{"compound": "amorphous In-Zn oxide (In:Zn = 1:3)", "system": "O atom (neighbours Zn at 1.89 Å (which has 3 O), Zn at 2.07 Å (4 O), In at 2.17 Å (6 O), In at 2.26 Å (5 O); 2.56 Å from the defect) at an O vacancy (charge +2; the missing O was bonded to 1 In and 3 Zn; nearest metals Zn at 2.2 Å, Zn at 2.2 Å, In at 2.6 Å, Zn at 2.6 Å and Zn at 3.5 Å), 1 eV broadening, energy scale calibrated to ZnO's measured peak", "method": "r2SCAN with a full core hole", "remark": "not checked against measurements; a learned potential made the glass", "maximum cross-section σ_max of the 1st of 3 O K-edge absorption peaks [Mb]": 1.03, "peak absorption cross section at the oxygen K edge (2nd peak out of 3) [Mb]": 0.80, "σ_peak (O K-edge XAS, peak 3 of 3) [Mb]": 0.45}